When the (11-20) facet of Mg3TiRh4 (space group R-3m) (6.5-Å-thick slab) is calculated with r2SCAN, the average nearest-neighbour interatomic distance is 2.569 Å, the height difference between the highest and lowest nuclei in the film is 4.745 Å and the smallest interatomic separation is 2.487 Å.